* orthorhombic Mo2As2P [Amm2]: HSE06 (remark: doubtful: it includes the strain energy of another functional's geometry) energy measured from that of the Imm2 ordering with an unlike-pair fraction of 30% -71.41 meV per atom